DFT results

compound & symmetry & method & volume [Å³ per atom] \\
\hline
rhombohedral NiPd$_2$Cu$_3$P$_6$ & R$\bar{3}$, rhombohedral & PET-OMat-S (machine-learned potential) & 14.6 \\
tetragonal Pb2ZnPdLa & I-4m2 & OFR2 & 24.1 \\
Mo6SiAs & Pm-3 & HSEsol & 14.3 \\
trigonal TaMoSe$_3$Te & P3m1, trigonal & r²SCAN+D3(BJ) & 22.4 \\